Computed values

Within ωB97M-V//ωB97X-D3(BJ), the gas-phase dissociative ionization e⁻ + HfCpBr3 → HfCpBr2⁺ + Br + 2 e⁻ (remark: not checked against measurements) is found to have a thermochemical threshold energy at 0 K of 10.95 eV.
Within PBE0-D3(BJ)//ωB97X-D3(BJ), the gas-phase dissociative electron attachment e⁻ + AsCl2(SMe) → AsCl(SMe) + Cl⁻ (remark: not checked against measurements) is found to have a thermochemical threshold energy at 0 K of -0.33 eV.
Within CCSD(T)//ωB97X-D3(BJ), the gas-phase dissociative electron attachment e⁻ + SiCpH3 → SiH3⁻ + Cp (remark: not checked against measurements) is found to have a thermochemical threshold energy at 0 K of 1.64 eV.
the dissociative attachment process e + TiCl2(OH) → Cl + TiCl(OH)⁻ in the gas phase was studied in ωB97M-V//ωB97X-D3(BJ) (remark: not checked against measurements), where its thermochemical threshold energy at 0 K equals 3.73 eV.
Within ωB97M-V//ωB97X-D3(BJ), the gas-phase ion-pair formation e⁻ + InMe3(OH2) → InMe3⁻ + H2O⁺ + e⁻ (remark: not checked against measurements) is found to have a thermochemical threshold energy at 0 K of 12.67 eV.
Within ωB97M-V//ωB97X-D3(BJ), the gas-phase dissociative ionization e⁻ + Te(vinyl) → Te⁺ + C2H3 + 2 e⁻ (remark: not checked against measurements) is found to have a thermochemical threshold energy at 0 K of 11.65 eV.
dissociative ionization of gaseous ZrHF3 into ZrF3 + H⁺ + 2 e⁻ by electron impact was studied in r2SCAN-D4//ωB97X-D3(BJ) (remark: not checked against measurements), where its thermochemical threshold energy at 0 K equals 16.65 eV.
Within PBE0-D3(BJ)//ωB97X-D3(BJ), the gas-phase dissociative electron attachment e⁻ + TeMeBr → TeBr⁻ + CH3 (remark: not checked against measurements) is found to have a thermochemical threshold energy at 0 K of -0.10 eV.
Within PBE0-D3(BJ)//ωB97X-D3(BJ), gas-phase dissociative attachment (e + ZrF3(NH2) → NH2 + ZrF3⁻) (remark: not checked against measurements) is found to have a thermochemical threshold energy at 0 K of 3.35 eV.
Within ωB97M-V//ωB97X-D3(BJ), the gas-phase ion-pair formation e⁻ + MoPhCl5 → MoCl5⁻ + Ph⁺ + e⁻ (remark: not checked against measurements; far from the other functionals) is found to have a thermochemical threshold energy at 0 K of 4.31 eV.
the gas-phase dissociative ionization e⁻ + HfF4(NMe3) → HfF4⁺ + NMe3 + 2 e⁻ was studied in ωB97M-V//ωB97X-D3(BJ) (remark: not checked against measurements), where its thermochemical threshold energy at 0 K equals 15.28 eV.
Within r2SCAN-D4//ωB97X-D3(BJ), gas-phase negative ion formation via e⁻ + BF3(NH3) → BF2(NH3) + F⁻ (remark: not checked against measurements) is found to have a thermochemical threshold energy at 0 K of 3.89 eV.
the gas-phase electron-impact dissociative ionization CrCl + e⁻ → Cr⁺ + Cl + 2e⁻ was studied in ωB97M-V//ωB97X-D3(BJ) (remark: not checked against measurements), where its thermochemical threshold energy at 0 K equals 10.69 eV.
Within PBE0-D3(BJ)//ωB97X-D3(BJ), electron-impact ion-pair formation from gas-phase MgHCl giving MgCl⁺ and H⁻ (remark: not checked against measurements) is found to have a thermochemical threshold energy at 0 K of 10.00 eV.
the gas-phase dissociative ionization e⁻ + IrCp(CNMe) → Ir(CNMe) + Cp⁺ + 2 e⁻ (CNMe: methyl isocyanide) was studied in PBE0-D3(BJ)//ωB97X-D3(BJ) (remark: not checked against measurements; a ground state's spin is unsure), where its thermochemical threshold energy at 0 K equals 11.41 eV.
the Rh(NH2)2⁺ + NH2 + 2e⁻ channel in electron ionization of gas-phase Rh(NH2)3 was studied in ωB97M-V//ωB97X-D3(BJ) (remark: not checked against measurements; a ground state's spin is unsure; spin-contaminated), where its thermochemical threshold energy at 0 K equals 10.48 eV.
Within PBE0-D3(BJ)//ωB97X-D3(BJ), the gas-phase dissociative ionization e⁻ + SnF4(PMe3) → SnF3(PMe3) + F⁺ + 2 e⁻ (remark: not checked against measurements) is found to have a thermochemical threshold energy at 0 K of 22.16 eV.
Within r2SCAN-D4//ωB97X-D3(BJ), Br-atom loss on electron ionization of gaseous TiBr4 (products: TiBr3⁺ + Br + 2 e⁻) (remark: not checked against measurements) is found to have a thermochemical threshold energy at 0 K of 11.90 eV.
Within B2GP-PLYP-D3(BJ)//ωB97X-D3(BJ), electron-impact ion-pair formation from gas-phase SnH2 giving SnH⁺ and H⁻ (remark: not checked against measurements) is found to have a thermochemical threshold energy at 0 K of 9.25 eV.
Within ωB97M-V//ωB97X-D3(BJ), the gas-phase dissociative ionization e⁻ + LaCl2 → LaCl⁺ + Cl + 2 e⁻ (remark: not checked against measurements) is found to have a thermochemical threshold energy at 0 K of 10.80 eV.
the gas-phase ion-pair formation e⁻ + SiF3(dmae) → SiF3⁻ + dmae⁺ (rearranged) + e⁻ (dmae: 2-dimethylaminoethoxo) was studied in B2GP-PLYP-D3(BJ)//ωB97X-D3(BJ) (remark: not checked against measurements), where its thermochemical threshold energy at 0 K equals 8.04 eV.
the gas-phase dissociative ionization e⁻ + GeH3(vinyl) → GeH3⁺ + C2H3 + 2 e⁻ was studied in B2GP-PLYP-D3(BJ)//ωB97X-D3(BJ) (remark: not checked against measurements), where its thermochemical threshold energy at 0 K equals 11.57 eV.
Within PBE0-D3(BJ)//ωB97X-D3(BJ), the gas-phase dissociative electron attachment e⁻ + MoO2(OMe) → MoO(OMe) + O⁻ (remark: not checked against measurements) is found to have a thermochemical threshold energy at 0 K of 4.75 eV.
the gas-phase dissociative ionization e⁻ + AcOEt → OEt⁺ (rearranged) + CH3CO + 2 e⁻ (parent molecule: ethyl acetate) was studied in B2GP-PLYP-D3(BJ)//ωB97X-D3(BJ) (remark: this method's mean absolute error is over its lab check's limit), where its thermochemical threshold energy at 0 K equals 10.44 eV.
dissociative electron capture by gaseous C2H2 to give CH⁻ and CH (parent molecule: acetylene) was studied in B2GP-PLYP-D3(BJ)//ωB97X-D3(BJ) (remark: not checked against measurements), where its thermochemical threshold energy at 0 K equals 8.68 eV.
Within B2GP-PLYP-D3(BJ)//ωB97X-D3(BJ), the gas-phase dissociative electron attachment e⁻ + Me2SO → CH3S(O)CH2⁻ + H (parent molecule: dimethyl sulfoxide) (remark: not checked against measurements) is found to have a thermochemical threshold energy at 0 K of 2.65 eV.
Within ωB97M-V//ωB97X-D3(BJ), the gas-phase dissociative electron attachment e⁻ + MoCpCl(CO) → MoCl(CO)⁻ + Cp (remark: not checked against measurements) is found to have a thermochemical threshold energy at 0 K of 2.47 eV.
Within B2GP-PLYP-D3(BJ)//ωB97X-D3(BJ), the gas-phase dissociative ionization e⁻ + Cu(hfac)(vtms) → Cu(hfac) + SiMe3(vinyl)⁺ + 2 e⁻ (hfac: hexafluoroacetylacetonato, vtms: vinyltrimethylsilane) (remark: not checked against measurements) is found to have a thermochemical threshold energy at 0 K of 11.13 eV.
Within ωB97M-V//ωB97X-D3(BJ), the gas-phase electron-impact dissociative ionization FeI + e⁻ → Fe⁺ + I + 2e⁻ (remark: not checked against measurements; includes a large, rough spin-orbit shift; a ground state's spin is unsure) is found to have a thermochemical threshold energy at 0 K of 10.01 eV.
Within CCSD(T)//ωB97X-D3(BJ), the dissociative attachment process e + WSF4 → F + WSF3⁻ in the gas phase (remark: not checked against measurements) is found to have a thermochemical threshold energy at 0 K of 2.98 eV.
Within B2GP-PLYP-D3(BJ)//ωB97X-D3(BJ), the gas-phase dissociative ionization e⁻ + RuCpMe(CO) → RuMe(CO) + Cp⁺ + 2 e⁻ (remark: not checked against measurements) is found to have a thermochemical threshold energy at 0 K of 12.21 eV.
Within ωB97M-V//ωB97X-D3(BJ), ion-pair dissociation of gaseous Ge(NH2) into Ge⁺ and NH2⁻ by electron impact (remark: not checked against measurements) is found to have a thermochemical threshold energy at 0 K of 10.61 eV.